Computed values

calcite-type AlBO3 (R-3c) | AFQMC on cohesion (against r²SCAN) | correction by AFQMC to the cohesive energy: -0.02 eV per atom
KAgSe (P4/nmm) | AFQMC on cohesion (against r²SCAN+rVV10) | correction by AFQMC to the cohesive energy: -0.19 eV per atom